1. Sn4STe3 (R-3m), +2% uniaxial strain along [11-20], other dimensions held: r2SCAN (remark: without LO-TO splitting) top zone-centre optical mode 177 cm⁻¹
2. Mn4Fe (I4/m): HSE06 (remark: not the ground state; doubtful; without LO-TO splitting) top zone-centre optical mode 279 cm⁻¹
3. CdLiCsS2 (P3m1): PET-MAD-S 1.6 (machine-learned potential) (remark: without LO-TO splitting) top zone-centre optical mode 320 cm⁻¹
4. Al3NAs2 (P3m1): PET-OMat-S (machine-learned potential) (remark: without LO-TO splitting) top zone-centre optical mode 684 cm⁻¹